{"compound": "a 5-layer stack of InSe in AbbA CaaC AbbA BccB CaaC stacking", "system": "sites lettered from the bottom, anions in capitals", "method": "HSE06 on r²SCAN+rVV10 geometries", "remark": "not checked against measurements", "conduction band minimum relative to the vacuum above (at Γ) [eV]": -4.446, "share of the conduction band minimum on layer 1 from the bottom [%]": 13, "share of the conduction band minimum on layer 2 from the bottom [%]": 21, "share of the conduction band minimum on layer 3 from the bottom [%]": 27, "share of the conduction band minimum on layer 4 from the bottom [%]": 24, "share of the conduction band minimum on layer 5 from the bottom [%]": 15}